First-principles data

* Al4FeSc2Sn2 (I4/mmm): HSE06 computed band gap E_g 0.0 eV
* indium(III) antimonide (P63/mmc): HSE12s computed band gap E_g 0.0 eV; vs observed: InSb (F-43m): band gap = 0.17 eV (298 K, direct)
* cadmium selenide (P3121): HSE06 (remark: doubtful) computed band gap E_g 0.9 eV; vs observed: CdSe (P63mc): band gap = 1.8 eV (0 K)
* Cs2PdTe2 (Immm): HSE06 computed band gap E_g 1.2 eV
* SbSc4Te4 (C2/m): HISS computed band gap E_g 0.0 eV
* Cd6MgS8Zn (P-42m), external pressure of 1 GPa: GW (G0W0 from r²SCAN) computed band gap E_g 2.7 eV
* CaI6RbSb (P312): HSE06 computed band gap E_g 3.3 eV
* WPtNi2Ge2 (P4mm): HISS computed band gap E_g 0.0 eV